| Compound | Case | Method | Remark | Adsorption energy difference from the bare surface (positive if weaker) [eV] |
|---|---|---|---|---|
| Ir(EtCp)(chd) adsorbed on Ir(111) precovered with 5.6 NH per nm² | 1.61 nm² cell, chd: 1,3-cyclohexadiene | r2SCAN+rVV10//rev-vdW-DF2 | the same calculation in rev-vdW-DF2 missed its lab check on clean surfaces; the layer rearranges into a lower form than its reference; the search may have missed a lower arrangement of the layer; it binds differently on the clean surface | 0.67 |
| Al(CH<sub>3</sub>)<sub>3</sub> adsorbed on Mo(110) already carrying 5.3 I adatoms per square nanometre | 1.12 nm² of surface per periodic cell | RPBE//rev-vdW-DF2 | the same calculation in rev-vdW-DF2 missed its lab check on clean surfaces; an adsorbed state may be short-lived; it binds differently on the clean surface | 0.74 |
| Mo(CO)6* on CH3-precovered Si-terminated t-MoSi2(112) (4.8 CH3 per nm²) | periodic surface cell of 1.65 square nanometres | RPBE//rev-vdW-DF2 | the same calculation in rev-vdW-DF2 missed its lab check on clean surfaces; an adsorbed state may be short-lived; it binds differently on the clean surface | -0.79 |
| SiI2 adsorbed on Ni-terminated δ-Ni2Si(100) (axes b < a < c) precovered with 13.4 Si per nm² | 1.05 nm² cell | rev-vdW-DF2 | this method missed its lab check on clean surfaces; the surface itself rearranges; a bond is so stretched that an adsorbate may be little more than its pieces; the clean surface was searched harder than the layer | 1.33 |
| CHOH adsorbed on Rh(211) precovered with 2.8 CH2CHCH2 per nm² | 1.07 nm² cell | RPBE//rev-vdW-DF2 | the same calculation in rev-vdW-DF2 missed its lab check on clean surfaces; an adsorbed state may be short-lived | 0.73 |
| CH<sub>3</sub>CHOH/Ru(0001) precovered with dmbd at a density of 1.3 nm⁻² | 1.59 nm² cell, dmbd: 2,3-dimethylbutadiene | optB88-vdW//rev-vdW-DF2 | the same calculation in rev-vdW-DF2 missed its lab check on clean surfaces; the clean surface's cell may differ in width | 0.06 |
| TiF<sub>4</sub> on Al-precovered (17.1 nm⁻²), Al-terminated Al<sub>3</sub>Ti(110) | 1.4 nm² of surface per periodic cell | rev-vdW-DF2 | this method missed its lab check on clean surfaces; it binds differently on the clean surface | 1.94 |
| SiH<sub>2</sub>I at the Si-terminated (111) surface of CoSi<sub>2</sub> precovered by 0.7 iPr-dad per nm² | 1.49 nm² cell, iPr-dad: 1,4-diisopropyl-1,4-diazabutadiene | optB88-vdW//rev-vdW-DF2 | the same calculation in rev-vdW-DF2 missed its lab check on clean surfaces; the clean surface's cell may differ in width | -0.23 |